A surface O atom (bonded to Ti, and to Zr of the adsorbate; 0.3 Å above the adsorbate-free surface's top heavy atom) beside the adsorbed product of the step O-H* + Zr(NMe2)4 → O-Zr(NMe2)3* + HNMe2 on surface-hydroxylated anatase TiO₂(001) (4.7 OH_t/nm²) (coverage 0.78 per nm²) was studied in r²SCAN+rVV10 (remark: the real surface's full reconstruction is left out; the product may have lower forms), where its d_O-Ti equals 1.85 Å and its substrate–adsorbate bond distance d(O–Zr) equals 1.98 Å.